Computed values

When orthorhombic LiGe₃P₃ in Pmc2₁ is calculated with DFT (PBE), the harmonic mean of the directional hole effective masses is 0.398 m_0.